Calculated properties

Formula, Case, Theory, Remark, Result
a-GaZnO (Ga:Zn = 5:1), "Ga atom (bonded to 4 O; 3.31 Å from the defect) at interstitial H (charge -1; as H on metal; nearest metals Ga at 1.6 Å, Ga at 2.5 Å, Ga at 2.8 Å, Ga at 3.0 Å and Ga at 3.3 Å)", r²SCAN, "such values missed their lab check; a learned potential made the glass; usually not the lowest form at this charge; the sign means little, as η is near 1", NQCC C_Q for Ga-71 -7.1 MHz; electric field gradient asymmetry parameter 0.90
amorphous Ga2O3, "Ga atom (bonded to 6 O; to 5 O without the defect; 1.68 Å from the defect) at an O vacancy (charge +2; the missing O was bonded to 3 Ga; nearest metals Ga at 1.7 Å, Ga at 2.0 Å, Ga at 2.0 Å, Ga at 3.0 Å and Ga at 3.5 Å)", LAK on r2SCAN geometries, such values missed their lab check; a learned potential made the glass; includes a lasting rearrangement of the glass, NQCC C_Q for Ga-71 -26.1 MHz
amorphous InGaZnO4 (a-InGaZnO4), "Ga atom (bonded to 5 O; to 4 O without the defect; 2.70 Å from the defect) at interstitial H (charge +1; as a hydroxyl; nearest metals Zn at 2.2 Å, Zn at 2.4 Å, In at 2.5 Å, Ga at 2.7 Å and Ga at 2.8 Å)", LAK on r2SCAN geometries, such values missed their lab check; a learned potential made the glass, NQCC C_Q for Ga-71 -9.8 MHz
"amorphous mixed oxide of indium, gallium and zinc in the atomic proportions 3:2:1", "Ga atom (bonded to 4 O; to 5 O without the defect; 2.28 Å from the defect) at an O vacancy holding one H (charge +1; as H on metal; the missing O was bonded to 2 In and 2 Ga; nearest metals In at 2.0 Å, Ga at 2.3 Å, In at 2.3 Å, Ga at 2.4 Å and In at 2.9 Å)", r²SCAN, such values missed their lab check; a learned potential made the glass, NQCC C_Q for Ga-71 -16.9 MHz; electric field gradient asymmetry parameter 0.83
"amorphous mixed oxide of indium, gallium and zinc in the atomic proportions 2:1:3", "Ga atom (bonded to 4 O; to 5 O without the defect; 2.57 Å from the defect) at an O vacancy (charge +2; the missing O was bonded to 1 In, 1 Ga and 2 Zn; nearest metals Zn at 2.1 Å, Zn at 2.1 Å, In at 2.4 Å, Ga at 2.6 Å and In at 3.0 Å)", LAK on r2SCAN geometries, such values missed their lab check; a learned potential made the glass, NQCC C_Q for Ga-71 24.9 MHz
amorphous In-Ga oxide (In:Ga = 1:2), "Ga atom (bonded to 5 O; 3.95 Å from the defect) at an O vacancy (charge 0; the missing O was bonded to 2 In and 2 Ga; nearest metals Ga at 1.5 Å, In at 1.9 Å, In at 2.3 Å, Ga at 2.5 Å and Ga at 3.4 Å)", r²SCAN, such values missed their lab check; a learned potential made the glass, NQCC C_Q for Ga-71 14.1 MHz; electric field gradient asymmetry parameter 0.27
"amorphous mixed oxide of indium, gallium and zinc in the atomic proportions 1:1:4", "Ga atom (bonded to 4 O; 3.35 Å from the defect) at an O vacancy holding one H (charge +1; as H on metal; the missing O was bonded to 4 Zn; nearest metals Zn at 1.9 Å, Zn at 2.1 Å, Zn at 2.4 Å, Zn at 2.8 Å and Zn at 2.9 Å)", r²SCAN, such values missed their lab check; a learned potential made the glass, NQCC C_Q for Ga-71 15.0 MHz; electric field gradient asymmetry parameter 0.87
amorphous Ga-Zn oxide (Ga:Zn = 1:1), "Ga atom (bonded to 4 O; 2.50 Å from the defect) at interstitial H (charge +1; as a hydroxyl; nearest metals Ga at 2.4 Å, Ga at 2.5 Å, Ga at 2.5 Å, Zn at 2.6 Å and Zn at 2.7 Å)", LAK on r2SCAN geometries, "such values missed their lab check; a learned potential made the glass; the sign means little, as η is near 1", NQCC C_Q for Ga-71 12.3 MHz
"amorphous mixed oxide of indium, gallium and zinc in the atomic proportions 1:3:2", "Ga atom (bonded to 4 O; 3.99 Å from the defect) at an O vacancy holding two H (charge 0; as two H on metals; the missing O was bonded to 1 In, 1 Ga and 2 Zn; nearest metals Zn at 1.7 Å, Ga at 1.9 Å, Zn at 2.3 Å, In at 2.4 Å and Zn at 3.5 Å)", LAK on r2SCAN geometries, such values missed their lab check; a learned potential made the glass, NQCC C_Q for Ga-71 18.8 MHz
"amorphous mixed oxide of indium, gallium and zinc in the atomic proportions 1:2:1", "Ga atom (neighbours O at 1.81, 1.82 and 1.90 Å; H at 1.61 Å; nearest metal Zn at 2.77 Å; 1.61 Å from the defect) at an O vacancy holding one H (charge +1; as H on metal; the missing O was bonded to 1 In, 2 Ga and 1 Zn; nearest metals Ga at 1.8 Å, Ga at 2.1 Å, In at 2.2 Å, Zn at 2.4 Å and Zn at 3.6 Å)", HSE06 on r2SCAN geometries, such values missed their lab check; a learned potential made the glass, NQCC C_Q for Ga-71 -25.9 MHz; electric field gradient asymmetry parameter 0.70
amorphous In-Ga oxide (In:Ga = 3:1), "Ga atom (bonded to 4 O; 3.11 Å from the defect) at interstitial H (charge -1; as H on metal; nearest metals In at 1.8 Å, In at 2.0 Å, Ga at 2.8 Å, In at 3.0 Å and Ga at 3.1 Å)", r²SCAN, such values missed their lab check; a learned potential made the glass; usually not the lowest form at this charge, NQCC C_Q for Ga-71 17.1 MHz; electric field gradient asymmetry parameter 0.79
"amorphous mixed oxide of indium, gallium and zinc in the atomic proportions 1:4:1", "Ga atom (neighbours O at 1.84, 1.85 and 1.87 Å; H at 1.55 Å; nearest metal Zn at 2.94 Å; 1.55 Å from the defect) at interstitial H (charge -1; as H on metal; nearest metals Ga at 1.5 Å, Zn at 1.7 Å, Ga at 2.9 Å, Ga at 3.3 Å and Ga at 3.4 Å)", HSE06 on r2SCAN geometries, "such values missed their lab check; a learned potential made the glass; usually not the lowest form at this charge; the sign means little, as η is near 1", NQCC C_Q for Ga-71 10.9 MHz; electric field gradient asymmetry parameter 0.93
amorphous In-Ga-Zn oxide (In:Ga:Zn = 2:2:1), "Ga atom (bonded to 5 O; 3.76 Å from the defect) at interstitial H (charge -1; as H on metal; nearest metals Ga at 1.5 Å, Ga at 2.5 Å, In at 2.6 Å, In at 3.0 Å and In at 3.1 Å)", LAK on r2SCAN geometries, such values missed their lab check; a learned potential made the glass; usually not the lowest form at this charge; includes a lasting rearrangement of the glass, NQCC C_Q for Ga-71 -20.9 MHz
a-InGaO (In:Ga = 1:5), "Ga atom (bonded to 4 O at 1.79 to 1.91 Å), quenched, defect-free, sample ID 1", r²SCAN, such values missed their lab check; a learned potential made the glass, NQCC C_Q for Ga-71 23.0 MHz; electric field gradient asymmetry parameter 0.48
a-InGaO (In:Ga = 2:1), "Ga atom (bonded to 5 O; 2.56 Å from the defect) at interstitial H (charge +1; as a hydroxyl; nearest metals Ga at 2.4 Å, In at 2.4 Å, Ga at 2.6 Å, Ga at 2.6 Å and In at 2.8 Å)", HSE06 on r2SCAN geometries, such values missed their lab check; a learned potential made the glass; includes a lasting rearrangement of the glass, NQCC C_Q for Ga-71 -18.0 MHz
amorphous In-Ga-Zn oxide (In:Ga:Zn = 1:3:6), "Ga atom (bonded to 4 O; 3.33 Å from the defect) at interstitial H (charge -1; as H on metal; nearest metals Zn at 1.6 Å, Zn at 1.6 Å, In at 2.7 Å, Zn at 3.1 Å and Zn at 3.2 Å)", r²SCAN, such values missed their lab check; a learned potential made the glass; usually not the lowest form at this charge; includes a lasting rearrangement of the glass, NQCC C_Q for Ga-71 -22.1 MHz; electric field gradient asymmetry parameter 0.88
a-InGaO (In:Ga = 1:1), "Ga atom (bonded to 5 O; to 4 O without the defect; 2.78 Å from the defect) at an O vacancy (charge +2; the missing O was bonded to 2 In and 1 Ga; nearest metals In at 2.2 Å, In at 2.4 Å, Ga at 2.8 Å, Ga at 3.1 Å and Ga at 3.4 Å)", r²SCAN, "such values missed their lab check; a learned potential made the glass; includes a lasting rearrangement of the glass; the sign means little, as η is near 1", NQCC C_Q for Ga-71 -20.5 MHz; electric field gradient asymmetry parameter 0.98
"amorphous mixed oxide of indium, gallium and zinc in the atomic proportions 2:1:1", "Ga atom (bonded to 4 O; to 5 O without the defect; 2.36 Å from the defect) at an O vacancy (charge +2; the missing O was bonded to 2 In, 1 Ga and 1 Zn; nearest metals Zn at 2.2 Å, Ga at 2.4 Å, In at 2.4 Å, In at 2.6 Å and Zn at 3.5 Å)", r²SCAN, such values missed their lab check; a learned potential made the glass, NQCC C_Q for Ga-71 19.0 MHz; electric field gradient asymmetry parameter 0.24
"amorphous mixed oxide of indium, gallium and zinc in the atomic proportions 3:1:1", "Ga atom (bonded to 5 O; 3.76 Å from the defect) at an O vacancy (charge 0; the missing O was bonded to 3 In; nearest metals In at 1.7 Å, In at 2.0 Å, In at 2.6 Å, Zn at 3.3 Å and In at 3.6 Å)", r²SCAN, such values missed their lab check; a learned potential made the glass, NQCC C_Q for Ga-71 13.0 MHz; electric field gradient asymmetry parameter 0.23
"amorphous mixed oxide of indium, gallium and zinc in the atomic proportions 3:1:2", "Ga atom (bonded to 4 O; 3.59 Å from the defect) at interstitial H (charge +1; as a hydroxyl; nearest metals In at 2.6 Å, In at 2.7 Å, Ga at 2.9 Å, In at 3.0 Å and Ga at 3.1 Å)", r²SCAN, such values missed their lab check; a learned potential made the glass, NQCC C_Q for Ga-71 10.7 MHz; electric field gradient asymmetry parameter 0.85
amorphous In-Ga-Zn oxide (In:Ga:Zn = 4:1:1), "Ga atom (bonded to 5 O; 3.93 Å from the defect) at interstitial H (charge -1; as a hydroxyl; nearest metals In at 2.4 Å, In at 2.5 Å, In at 2.8 Å, In at 2.9 Å and In at 2.9 Å)", r²SCAN, "such values missed their lab check; a learned potential made the glass; it may ionize in a larger cell; metals trap two of the electrons, and in HSE06 such forms are almost never as stable as charge +1; includes a lasting rearrangement of the glass; the sign means little, as η is near 1", NQCC C_Q for Ga-71 -16.2 MHz; electric field gradient asymmetry parameter 0.91
a-GaZnO (Ga:Zn = 2:1), "Ga atom (bonded to 4 O; 3.65 Å from the defect) at interstitial H (charge -1; as H on metal; nearest metals Ga at 1.6 Å, Zn at 1.8 Å, Ga at 2.9 Å, Ga at 3.2 Å and Zn at 3.2 Å)", r²SCAN, "such values missed their lab check; a learned potential made the glass; usually not the lowest form at this charge; includes a lasting rearrangement of the glass; the sign means little, as η is near 1", NQCC C_Q for Ga-71 -15.2 MHz; electric field gradient asymmetry parameter 0.91
amorphous Ga-Zn oxide (Ga:Zn = 1:2), "Ga atom (bonded to 4 O; 2.96 Å from the defect) at an O vacancy holding one H (charge +1; as H on metal; the missing O was bonded to 2 Ga and 1 Zn; nearest metals Ga at 1.7 Å, Zn at 2.9 Å, Ga at 3.0 Å, Zn at 3.4 Å and Zn at 3.4 Å)", LAK on r2SCAN geometries, such values missed their lab check; a learned potential made the glass, NQCC C_Q for Ga-71 18.9 MHz